Computed values

At the hybrid DFT (HSE06) level, the (011) surface of CuMnCrO4 (Imma) (ending in Mn over Cu, from the bulk band edges) shows an electron affinity of 1.62 eV.
According to hybrid DFT (HSE06), a (0001)-oriented surface of Cr2O3 (R-3c) (outermost layer Cr, subsurface 3 O, from the bulk band edges) has an electron affinity of 1.26 eV. In the lab, Cr2O3 (R-3c) shows an electron affinity of 3.93 eV.
According to hybrid DFT (HSE06), a (100)-oriented surface of MnO6Pt3 (Cmmm) (outermost layer a half-occupied layer of O, subsurface a half-occupied layer of Pt, a half-occupied layer of O and MnPtO2, from the bulk band edges) has an electron affinity of 5.04 eV.
At the DFT (r2SCAN) level, a (001)-oriented surface of Cu2SSe3SiZn (Cm) (outermost layer a half-occupied layer of Cu, subsurface SeS, from the bulk band edges) shows an electron affinity of 3.75 eV.
According to hybrid DFT (HSE06), a (010)-oriented surface of CoF12O4S2Sb2 (P-1) (outermost layer F, subsurface F and S, from the bulk band edges) has an electron affinity of 4.49 eV.
At the DFT (r2SCAN) level, a (100)-oriented surface of Ca2O4Ru (Pbca) (outermost layer O, subsurface O and Ca2Ru, from the bulk band edges) shows an electron affinity of 3.58 eV.
At the hybrid DFT (HSE06) level, a (110)-oriented surface of C12H12F4O8Zn (P-1) (outermost layer H, subsurface H3O3, from the bulk band edges) shows an electron affinity of 2.49 eV.
At the hybrid DFT (HSE06) level, a (01-1)-oriented surface of Cu3K2O12Se4 (P-1) (outermost layer O, subsurface Se, from the bulk band edges) shows an electron affinity of 3.46 eV.